DFT results

- LaFClI (R3m), -0.75% biaxial strain parallel to (0001): HSE06+D3 theoretical E$_g$ 4.14 eV
- Hf3Se2 (I4/mmm), +0.5% uniaxial strain along [110]: rVV10 (remark: without LO-TO splitting) top zone-centre optical mode 185 cm-1